amorphous organosilicate dielectric (SiCOH) averaging 0.33 methyl groups per silicon atom (simulated as Si30C10O55H30), reaction Si-CH3 + NH3 → Si-NH2 + CH4 of one molecule with one Si-CH3 bond, product geometry, one site chosen for a low TS energy (before reaction: bond length 1.83 Å, Si under attack bound to 3 O and 1 C, departing C bound to 3 H and 1 Si at 110°, 111° and 112° from the bond)
functional: r2SCAN+rVV10
remark: the glass is a bond-switching model
distance from the molecule-derived N to the attacked Si site: 1.68 angstrom